Calculated properties

Within r2SCAN, Ta2Re2C3 (tantalum rhenium carbide) (space group R-3m) is found to have a magnetic moment of 0.0 Bohr magnetons per atom. Within HSE06, MgCd2IrO6 (magnesium cadmium iridium oxide) (space group P21/c) is found to have a magnetic moment of 0.0 Bohr magnetons per atom.